{"compound": "Al(CH3CH(CH2)CH3)3Cl adsorbed on Al-terminated NiAl(100)", "method": "rev-vdW-DF2", "nearest surface Al distance from adsorbate C [Å]": 2.49, "nearest surface Al distance from adsorbate Cl [Å]": 2.32, "longest Al-C bond length in the adsorbate [Å]": 2.07, "longest intra-adsorbate C-C bond length [Å]": 1.54, "d(Al–Cl) in the adsorbate [Å]": 2.40}
{"compound": "Al(CH3)3 adsorbed on Al-terminated Al3Ta(110) precovered with 5.7 I per nm²", "system": "1.4 nm² cell", "method": "rev-vdW-DF2", "remark": "the layer rearranges into a higher form than its reference, and a lower one may exist; it may split as it lands", "nearest surface Al distance from adsorbate C [Å]": 2.09, "longest Al-C bond length in the adsorbate [Å]": 2.25}
{"compound": "adsorbed CH on Al-terminated Ni2Al3(10-11)", "method": "rev-vdW-DF2", "nearest surface Al distance from adsorbate C [Å]": 2.04, "d(C–H) in the adsorbate [Å]": 1.10}
{"compound": "CH3 adsorbed on Al-terminated Al3Ti(110) precovered with 15.0 F per nm²", "system": "1.4 nm² cell", "method": "rev-vdW-DF2", "remark": "the surface itself rearranges; the layer rearranges into a lower form than its reference; may include a further rebuilding of the surface", "nearest surface Al distance from adsorbate C [Å]": 1.94, "d(C–H) in the adsorbate [Å]": 1.10}
{"compound": "CH3CH2CH2C on the Al/Cu-terminated η2-CuAl(001) surface, with a the longest and b the shortest cell axis", "method": "rev-vdW-DF2", "nearest surface Al distance from adsorbate C [Å]": 1.95, "nearest surface Cu distance from adsorbate C [Å]": 2.20, "longest intra-adsorbate C-C bond length [Å]": 1.54}